Computed values

* UNi2Ge2 [I4/mmm], (101) surface, terminated by a half-occupied layer of U over Ni: r2SCAN E_surf 1.61 J/m^2
* TaCr2 [P63/mmc], (10-11) surface, ending in half a plane of Cr over 2 Cr: r2SCAN E_surf 3.57 J/m^2
* FeNF2 [C2/m], (401) surface, ending in F over Fe: r²SCAN+U+rVV10 E_surf 0.18 J/m^2
* Ba6Ga5O [R-3c], (10-14) surface, ending in Ba over Ba and 2 Ga: r2SCAN E_surf 0.55 J/m^2
* Ta5S8 [P63/mmc], (10-10) surface, terminated by a half-occupied layer of Ta over 2 S: r2SCAN E_surf 1.14 J/m^2
* Ba4Bi2O [I4mm], (110) surface, terminated by a half-occupied layer of Ba over Ba2Bi2O: r²SCAN+rVV10 E_surf 0.57 J/m^2
* La2Cu2In [P4/mbm], (100) surface, ending in La over Cu: r2SCAN E_surf 1.16 J/m^2
* Ag2GeTe3 [Cmc21], (110) surface, terminated by GeTe2 over Ag: r²SCAN+rVV10 E_surf 0.33 J/m^2
* CaP4O11 [P21/c], (010) surface, terminated by O over O, O, O, P and P: r2SCAN E_surf 0.54 J/m^2
* Ba7SrTi8O24 [I4mm], (100) surface, terminated by a half-occupied layer of Ti8O16 over Ba7SrO8: r2SCAN E_surf 1.18 J/m^2
* mullite-type YMn2O5, (010) surface, terminated by 2 O over Y: r²SCAN+U E_surf 2.63 J/m^2
* BaSF [C2/m], (11-2) surface, ending in F over BaS: r2SCAN E_surf 0.52 J/m^2